Calculated properties

gas-phase dissociation SnMe(NMe2)⁻ → Sn(NMe2) + CH3⁻ by ωB97M-V//ωB97X-D3(BJ) (remark: not checked against measurements) -> 0 K dissociation energy 2.85 eV
CH₃C(CH₃)N(ads) → CH₃C(CH₂)N(ads) + H(ads) on Si-terminated NiSi₂(111) by optB88-vdW//rev-vdW-DF2 (remark: the same calculation in rev-vdW-DF2 missed its lab check) -> activation energy (E_a) relative to the adsorbed reactant state 1.14 eV
wz-ZnO with a cation-site Mg concentration of 16.7%, (0001) film, ε_xx = ε_yy = +1%, single SQS cell (Zn₄₀Mg₈O₄₈) by LDA (remark: the same calculation in r2SCAN+rVV10 missed its lab check) -> high-frequency dielectric constant perpendicular to the c axis 4.44, ε_∞,∥ 4.50
amorphous SiO₂ with 4.1 OH per 100 Å² of surface, reaction MoOF4 → MoOF3* + F* at a full inhibitor layer of acetic acid (bound by AcOH + OH* → C2H3O2* + H2O; 3.4 per nm²), less one molecule per cell,, 1.45 nm² supercell, gas pressure 10 Pa by transition-state theory on r2SCAN+rVV10 (remark: not checked against measurements; one patch of a glass that a learned potential made; the product can fall back, so it assumes a further step that takes 1 s; the slab has a lower form; with estimated vibrations) -> log10 of the net rate per site in s⁻¹ at 250 °C, for this reaction in the absence of competing ones -15.1, log10 of the net rate per site in s⁻¹ at 400 °C, for this reaction in the absence of competing ones -14.8, log10 of the net rate per site in s⁻¹ at 550 °C, for this reaction in the absence of competing ones -14.7
low-density a-InGaZnO₄ model with ρ = 5.53 g·cm⁻³, In atom (bonded to 6 O at 2.05 to 2.37 Å), defect-free, melt-quenched sample 7 by r2SCAN (remark: such values missed their lab check, which had only other elements; a learned potential made the glass) -> ¹¹⁵In NMR quadrupolar coupling parameter C_Q 245 MHz, electric field gradient asymmetry parameter 0.26
borophosphosilicate glass (BPSG) with 3 B and 2 P atoms per 14 Si atoms (Si₂₈B₆P₄O₇₅ cell), reaction P-O + H2 → P-H + H-O of one molecule with one P-O bond, at one 1.57 Å bond selected for low product energy, attacked P coordinated by 4 O, leaving O by 1 P and 1 Si, P–O–Si angle 163° by r2SCAN+rVV10 (remark: the glass is a bond-switching model; the highest of 2 saddles; the H passes by way of another atom; a higher saddle may lie on the way) -> zero-point energy correction to the transition-state energy relative to the free gas and the empty glass 0.10 eV
Au(111) with adsorbed TiCl₄ and no other surface species or termination layer, adsorbed without dissociation, 0.86/nm² by rev-vdW-DF2 (remark: the same calculation in r2SCAN+rVV10 missed its lab check; the real surface's reconstruction is left out) -> E_ads (negative for stable adsorption) -0.49 eV
(11-20) 180° domain wall in wurtzite BN, armchair polarity-inversion boundary at -4% biaxial strain across the c axis by HSE06 on r2SCAN+rVV10 geometries (remark: not checked against measurements) -> σ_DW 1130.6 mJ/m², Peierls barrier of the domain wall per unit area 1116.9 mJ/m²
Ti(CH3CH(CH3)O)4 adsorbed on Al-terminated Al3Ti(110) precovered with 5.9 CH3 per nm², lateral cell area: 1.87 nm² by optB88-vdW//rev-vdW-DF2 (remark: the same calculation in rev-vdW-DF2 missed its lab check on clean surfaces; an adsorbed state may be short-lived) -> adsorption energy (negative values indicate binding) -1.06 eV
a free-standing (001) film of 6 cation layers cut from polar orthorhombic (Pca21) ZrO2, polar axis c, with 3 H2O taken up on each face per 27 Å² cell, faces named by its polarization as cut by HSE06 on r2SCAN+rVV10 geometries (remark: not checked against measurements; the film left that phase as it relaxed, and what it became depends on the search; some molecules are loosely bound and turn easily; sensitive to the arrangement of H) -> ΔE_vac (P+ surface minus P− surface) 0.85 eV
2H-WSe2 (P63/mmc), Ti on W's site by DD-RSH-CAM (remark: less sure for a partly filled d or f shell; a lower state may be missing; this method missed its lab check) -> (0/-) acceptor level above the valence band 0.30 eV, (0/-) acceptor level below the conduction band 1.20 eV
a-In-Ga-O (cation ratio In:Ga = 3:1), In atom (bonded to 6 O at 2.05 to 2.42 Å), defect-free, melt-quenched sample 3 by r2SCAN (remark: such values missed their lab check, which had only other elements; a learned potential made the glass) -> ¹¹⁵In NMR quadrupolar coupling parameter C_Q -359 MHz, electric field gradient asymmetry parameter 0.77
single Zr atom on free-standing graphene with a divacancy, 4 rim atoms replaced by N and O in turn by r2SCAN+rVV10 (remark: not checked against measurements; a trap on the path costs more to leave; assumes that the spin changes freely; leaving the opening costs more) -> through-sheet diffusion barrier from where the atom lands 2.62 eV
the reaction Rh(CH2CHCHCH2)* → Rh* + CH2CHCHCH2* on Rh(211) by optB88-vdW//rev-vdW-DF2 (remark: the same calculation in rev-vdW-DF2 missed its lab check; the saddle is mainly another motion than the bond's breaking) -> activation energy (E_a) relative to the adsorbed reactant state 0.37 eV
amorphous phase of In-Ga-Zn-O with 1:3:2 cation stoichiometry, O atom (neighbours Ga at 1.88 Å (which has 5 O), Zn at 1.91 Å (4 O), Ga at 2.00 Å (5 O), In at 2.19 Å (6 O)), pristine, quenched model 3, 1 eV broadening, energies calibrated against the measured ZnO peak by r2SCAN with a full core hole (remark: such values missed their lab check; a learned potential made the glass) -> rising-edge energy at 0.25 Mb in the O K-edge absorption spectrum 532.99 eV, center of gravity of the O K-edge absorption from 528 to 548 eV 538.99 eV, location of the 1st of 2 maxima in the O K-edge absorption cross-section 535.3 eV, E_peak (O K-edge XAS, 2nd of 2 peaks) 541.0 eV
anatase cell of 8 TiO₂ units with 2 Sc and 1 W occupying Ti positions, most stable configuration found, fully relaxed cell, Cm symmetry, parent anatase axes a ≤ b by r2SCAN+rVV10 (remark: not checked against measurements; functionals disagree on whether it's polar; includes local shifts around the defects) -> mean Ti polar displacement ⟨u_a⟩ 0.000 angstrom, mean polar displacement Δ_Ti along b 0.022 angstrom, mean polar displacement Δ_Ti along c 0.016 angstrom
the gas-phase reaction TiCl3(NC4H8) → TiCl3 + NC4H8, NC4H8: pyrrolidino by PBE0-D3(BJ) -> Ti-N bond length to the leaving ligand in the reactant 1.820 angstrom, Wiberg-Mayer bond order to the leaving group (total) 1.24, inverse compliance constant of the breaking bond 395 N/m, Bader fragment charge of the leaving ligand before dissociation -0.29 e, electronic dissociation energy to unrelaxed fragments 328 kJ mol⁻¹
Cu (Fm-3m), substitutional Mo-S pair (both on Cu sites), 108 atoms in the defect-free supercell by PBEsol on rescaled r2SCAN geometries (remark: the same calculation in r2SCAN missed its lab check on indium's pairs in Cu and Ag; the interaction reaches far, so further shells and periodic images may matter) -> binding energy E_b in the most energetically favorable arrangement identified (positive values indicate attraction) 0.340 eV
bare Cu(111) surface relative to amorphous Ta₂O₅ with 4.7 OH nm⁻², initial uptake of HfCl4 after the inhibitor trimethoxy(propyl)silane (100 Pa; a full layer wherever it stays), P_prec = 10 Pa by transition-state theory on r2SCAN+rVV10 (no better than guessing on published processes) (remark: this method missed its lab check on sticking probabilities; first steps on ideal surfaces, not a film's selectivity; one patch of a glass that a learned potential made; the limits are for a further step that takes 1 s or no time; the slab has a lower form; this approach missed its lab check on selectivity; uptake on Ta2O5 may be too high) -> log10 uptake-rate ratio, Cu(111) over Ta₂O₅, at 150 °C (lower bound) -3.0, log10 uptake-rate ratio, Cu(111) over Ta₂O₅, at 250 °C (lower bound) -5.5, log10(uptake rate on Cu(111) / uptake rate on Ta₂O₅) at 150 °C, upper limit 0.0, log10(uptake rate on Cu(111) / uptake rate on Ta₂O₅) at 250 °C, upper limit 0.0
gas-phase ion-pair formation e⁻ + Ti(OtBu) → Ti⁺ + OtBu⁻ + e⁻ by CCSD(T)//ωB97X-D3(BJ) (remark: not checked against measurements; a ground state's spin is unsure; spin-contaminated) -> reaction threshold energy from thermochemistry at 0 K 9.43 eV
gaseous GaF3(NHMe2)⁻, doublet, in loosely held pieces, anion of: (dimethylamine)trifluorogallium by ωB97X-D3(BJ) -> vibrational zero-point energy 2.703 eV
HfO₂ (Pca2₁) doped with Ce at 6.25% of the cation sublattice, film orientation (001), biaxial strain -3%, one Hf₃₀Ce₂O₆₄ SQS, switching path: uniform, via tetragonal by r2SCAN (remark: not checked against measurements) -> activation barrier for ferroelectric switching 76.8 meV per formula unit, E_reversed − E_initial (dopants fixed in place) 3.5 meV per formula unit, spontaneous polarisation along c, taken as half the switched charge 59.0 μC/cm²
bare Mo(110), ordered monolayer of the sulfonic acid C18H38O3S (R-SO3H → RSO3* + ½ H2, R = octadecyl) by r2SCAN+rVV10 on rev-vdW-DF2 geometries (remark: this kind of calculation missed its lab check) -> optimal packing density among 3.58, 4.09 and 4.77 (lowest energy per molecule) 4.77 molecules/nm²
InAl7N8 (Cm), Ge on In's site, an ordered alloy by DD-RSH-CAM -> Ge–N nearest-neighbour bond length for charge +1 1.85 angstrom, off-centre displacement of the Ge atom at charge +1 0.02 angstrom
gaseous Ir(N(CH3)2)F5 by ωB97M-V//ωB97X-D3(BJ) (remark: spin-contaminated) -> spin multiplicity of the ground state 2
single adatom of Mo on the Ta(110) substrate capped with one pseudomorphic Ru layer by PBEsol (remark: not checked against measurements; the adatom is metastable, as it's lower once it enters or rearranges the surface; it may sink or react before it hops; a lower route may have been missed; the clean slab's structure differs between functionals; the added element's arrangement is assumed) -> E_a for hopping along the second-fastest diffusion direction 0.680 eV
clean GaP(110), reaction Mg(C5H5)2(g) → MgC5H5* + C5H5* (dissociative adsorption; MgC5H5 goes to the Ga atom and C5H5 to the P atom) at two top atoms that surface each other across a trough (bare Ga and bare P), 1.25 nm² cell by r2SCAN+rVV10 (remark: this method missed its lab check on barriers; the saddle covers only part of the step) -> transition-state energy relative to the adsorbed state 1.01 eV, ΔE_TS with reactants at infinite separation as reference -0.05 eV, reverse barrier (from the adsorbed state) 0.26 eV, energetic span of the reaction path (largest rise from any state to a later one) 1.01 eV
unpassivated Si(100) reconstructed into asymmetric dimers with p(2×2) periodicity, band of the symmetric C-H stretch of CH3 bonded to Si (3 modes per cell) at the reacting site after the step SiMe3Cl → SiMe3* + Cl*, A_cell = 1.2 nm² by PBEsol (remark: the product may have lower forms) -> average length of the bonds undergoing the stretching vibration 1.105 angstrom
Cl-segregated Ir(111)/TiN(001) coincidence interface, solute replacing the most open Ir atom, one per 1.02 nm², 16:11 surface-cell coincidence, 4.3° rotation, strain on TiN 3.6% and 0.3% by r2SCAN (remark: not checked against measurements; an idealized interface, with no sites tried inside the TiN) -> segregation energy relative to a substitutional site in bulk Ir (negative = favorable segregation) -1.35 eV
hydroxyl-covered monoclinic HfO₂(-111) with OH densities of 2.3 nm⁻² (terminal) and 2.3 nm⁻² (bridging), surface Hf atom (bonded to 6 O, and to Cl of the adsorbate; 1.8 Å below the adsorbate-free surface's top heavy atom) beside the adsorbed product of the step O-HfCl3* + H2O → O-HfCl2(OH)* + HCl (earlier: HfCl4 binds at O-H and loses Cl as HCl), 0.76 nm⁻² coverage by PBEsol ΔSCF on r2SCAN+rVV10 geometries (remark: its lab check passed, but had no case like this; its calibration, in a metal, may not carry over; the product may have lower forms; less sure for a transition metal in a compound) -> Hf 4f7/2 core-electron binding energy (CEBE) from the adsorbate-free substrate's vacuum level on a scale anchored to one measured line 21.15 eV
gas-phase reaction Zn(C2H5)(hfac) → Zn(C2H5) + hfac, hfac: hexafluoroacetylacetonate by PBE0-D3(BJ) (remark: not checked against measurements) -> Δ_rH(298 K) 419.0 kJ mol⁻¹, Δ_rS(298 K, 1 bar) 200 J/(mol K)
SiH₃N(CH₃)₂* → N(CH₃)₂* + SiH₃* on Ni/Si-terminated NiSi(111) with 2.6 Si/nm² preadsorbed, lateral cell area: 1.16 nm² by RPBE//rev-vdW-DF2 -> E_TS relative to the gas-phase reactant 0.50 eV, transition-state energy relative to that on the clean surface, both referenced to the gas phase 0.69 eV